{"formula": "AgHgSbSe2", "sg": "P21/m, no. 11", "xc": "r²SCAN+rVV10", "remark": "has imaginary modes; without LO-TO splitting", "highest zone-center phonon frequency [cm-1]": 218}
{"formula": "Mg3NF3", "sg": "Pm-3m, no. 221", "case": "electron transport", "xc": "HSE06 with spin–orbit coupling", "Seebeck coefficient at 900 K (doping 1e+18 per cm³) [μV/K]": -520, "Seebeck coefficient at 900 K (doping 1e+19 per cm³) [μV/K]": -324, "Seebeck coefficient at 900 K (doping 1e+20 per cm³) [μV/K]": -145}
{"formula": "alpha-GaGeTe", "xc": "r²SCAN+rVV10", "mean phonon frequency (Ga) [cm-1]": 166, "mean phonon frequency (Ge) [cm-1]": 187, "mean phonon frequency (Te) [cm-1]": 108}
{"formula": "Nd4Si2O7Se3", "sg": "I41/amd, no. 141", "case": "at 600 K", "xc": "r²SCAN", "lattice thermal conductivity [W/(m K)]": 0.86, "isotopically pure lattice thermal conductivity [W/(m K)]": 0.86, "lattice thermal conductivity in 100 nm grains [W/(m K)]": 0.82, "lattice thermal diffusivity [mm²/s]": 0.37, "isochoric heat capacity [MJ/(m³ K)]": 2.30, "heat capacity weighted anharmonic linewidth percent of frequency": 5.3}
{"formula": "Ga2SeS2", "sg": "Imm2, no. 44", "xc": "r²SCAN", "rms displacement along one axis at 0 K (Ga) [Å]": 0.044, "rms displacement along one axis at 0 K (Se) [Å]": 0.046, "rms displacement along one axis at 0 K (S) [Å]": 0.051}
{"formula": "BaNiO2", "sg": "Cmcm, no. 63", "case": "at 600 K", "xc": "r²SCAN+U", "median free path (heat carriers) [nm]": 4.1, "median speed (heat carriers) [km/s]": 3.0, "median lifetime (heat carriers) [ps]": 1.1}
{"formula": "CaAlO(BO3)", "sg": "Ccc2", "case": "holes", "xc": "r²SCAN with spin–orbit coupling", "remark": "The holes are so heavy that they may hop rather than move in bands, which the calculation assumes", "highest power factor over relaxation time (300 K) [×10¹⁰ W/(m K² s)]": 3.2, "highest power factor over relaxation time (600 K) [×10¹⁰ W/(m K² s)]": 4.8, "highest power factor over relaxation time (900 K) [×10¹⁰ W/(m K² s)]": 5.8}
{"formula": "Ga(NH3)F3", "sg": "Aem2, no. 39", "case": "hole transport", "xc": "r²SCAN with spin–orbit coupling", "remark": "The holes are so heavy that they may hop rather than move in bands, which the calculation assumes", "Seebeck coefficient at 600 K (doping 1e+18 per cm³) [μV/K]": 872, "Seebeck coefficient at 600 K (doping 1e+19 per cm³) [μV/K]": 673, "Seebeck coefficient at 600 K (doping 1e+20 per cm³) [μV/K]": 475, "Seebeck coefficient at 600 K (doping 1e+21 per cm³) [μV/K]": 276}
{"formula": "MgZnSeS", "sg": "R3m, no. 160", "xc": "r²SCAN", "rms displacement along one axis at 298 K (Mg) [Å]": 0.113, "rms displacement along one axis at 298 K (Zn) [Å]": 0.114, "rms displacement along one axis at 298 K (Se) [Å]": 0.101, "rms displacement along one axis at 298 K (S) [Å]": 0.104}
{"formula": "scheelite-type CaMoO4", "sg": "I41/a, no. 88", "xc": "r²SCAN", "isochoric specific heat at 298 K [J/(g K)]": 0.561}
{"formula": "SnMoO2", "sg": "P2/c", "xc": "r²SCAN+U+rVV10", "mean linear thermal expansion at 300 K [ppm/K]": 6.0, "mean linear thermal expansion from 300 to 1000 K [ppm/K]": 7.0, "fully quasi harmonic thermal expansion at 300 K [ppm/K]": 6.1, "mean Gruneisen parameter at 300 K": 0.93, "thermal pressure at 300 K [MPa/K]": 2.1, "zero point swelling [% of volume]": 0.53}
{"formula": "LaZn4", "sg": "Cmcm", "xc": "r²SCAN", "phonon-limited resistivity at 300 K [μΩ cm]": 46.0}
{"formula": "Sc4Zr3O12", "sg": "P-1, no. 2", "case": "at 300 K", "xc": "r²SCAN", "frequency below which heat is carried in 100 nm grains (50%) [cm-1]": 74, "frequency below which heat is carried in 100 nm grains (90%) [cm-1]": 262}
{"formula": "tetragonal LaC2", "sg": "I4/mmm", "xc": "r²SCAN", "resistivity at 300 K (a) [μΩ cm]": 20, "resistivity at 300 K (c) [μΩ cm]": 12}
{"formula": "ZnWO4", "sg": "C2/c, no. 15", "case": "at 300 K", "xc": "r²SCAN+rVV10", "median free path (heat carriers) [nm]": 28, "median speed (heat carriers) [km/s]": 2.4, "median lifetime (heat carriers) [ps]": 11}
{"formula": "Cu2ZnSiSeS3", "sg": "Cm, no. 8", "xc": "r²SCAN", "remark": "signs depend on the cell's orientation", "piezoelectric strain coefficient (d11) [pC/N]": 0.2, "piezoelectric strain coefficient (d12) [pC/N]": -0.1, "piezoelectric strain coefficient (d13) [pC/N]": -0.2, "piezoelectric strain coefficient (d15) [pC/N]": 2.2, "piezoelectric strain coefficient (d24) [pC/N]": -1.5, "piezoelectric strain coefficient (d26) [pC/N]": -0.3}